First-principles data

5-fold site on the ScF3(100) surface, ligand transfer F* + BCl3 → Cl* + BFCl2, which hands Cl to a top Sc atom (originally bonded to 5 F), 1.62 nm² supercell | transition-state theory on rev-vdW-DF2//r2SCAN+rVV10 (remark: r2SCAN+rVV10 missed its lab check on barriers; a higher saddle may lie on the way; a lower path may exist; the products lie above the transition state; the saddle covers only a later part of the step) | log10 of the rate coefficient in s⁻¹ for crossing the activation barrier from the adsorbed state, 150 °C 10.1 | log10 of the rate coefficient in s⁻¹ for crossing the activation barrier from the adsorbed state, 250 °C 10.7 | log10 of the rate coefficient in s⁻¹ for crossing the activation barrier from the adsorbed state, 350 °C 11.1
amorphous SiO2 after drying, with 1.4 free OH/nm² and exposed, strained Si centers, intact adsorbed tBuCOOH, surface concentration Γ = 0.69 nm⁻² | r2SCAN on r2SCAN+rVV10 geometries (remark: one small patch, and a learned potential made the glass; the surface is metastable, as it has a lower form; at best metastable, as a reacted form is lower) | change in the vacuum energy level from the adsorbate-free to the adsorbate-covered surface -0.77 eV
H-covered Si(001)-2×1 with unrebonded SB steps, reaction GeH2(g) + H* → GeH3* (insertion in a surface bond) at a surface Si atom at a step's edge, 4.73 nm² cell | transition-state theory on HSE06-D3(BJ)//r2SCAN+rVV10 (remark: not checked against measurements) | lg(k/s⁻¹), adsorbed state → TS, at 400 °C 10.1 | lg(k/s⁻¹), adsorbed state → TS, at 600 °C 10.6 | lg(k/s⁻¹), adsorbed state → TS, at 800 °C 11.0 | lg(k/s⁻¹), adsorbed state → TS, at 1000 °C 11.2
monoclinic hafnia, B substitutional on Hf, total magnetic moment 1 μB for q = 0 and 0 μB for q = -1 | DD-r2SCAN (remark: it has rearranged away from the named sites) | E(0/-1) - E_VBM 1.33 eV | E_CBM - E(0/-1) 5.25 eV